## ordered W2.5Mo2.5Ge3 in P1, neutral tungsten antisite on the molybdenum site (6-fold site), 32-atom supercell, referenced to the pure elements
SOGGA results
remark: doubtful: it includes the strain energy of another functional's geometry
E_form: 0.43 eV

## Co6HfZr2Si6 in I4/mmm, Ni substituting for Co (site 2 of 2), 16.7% Ni
r²SCAN results
lattice parameter a: 3.725 Å
unit-cell parameter c: 28.75 Å
mean dopant-site bond length (CN = 4): 2.239 Å
change in cell volume per atom: 0.650 %

## TaWMo5 in I4mm, Hf substituting for Mo (site 1 of 5), 1 in 25
PET-MAD-S 1.6 (machine-learned potential) results
ΔE_sub: 0.43 eV

## HfPt7 in I4/mmm, (100) surface, 9.9 Å thin film
PBEsol results
DOS within ~0.2 eV of E_F: 0.894 states/eV per atom

## VRh3 in P63/mmc
HSE06 results
DOS within ~0.4 eV of E_F: 0.508 states/eV per atom

## HfPt4S4Se6 in C2/m, neutral missing selenium atom (site 3 of 3), 30-atom supercell, referenced to the pure elements
vdW-DF-C09 results
remark: doubtful: it includes the strain energy of another functional's geometry
E_form: 2.20 eV

## FrInO2 in I-42d, neutral In vacancy, 32-atom cell
r2SCAN+D3(BJ) results
M_tot per cell: 3 Bohr magnetons
max. atomic spin moment m_s: 0.660 Bohr magnetons

## SrAgAuSnS4 in C2
LDA results
calculated bandgap: 0.36 eV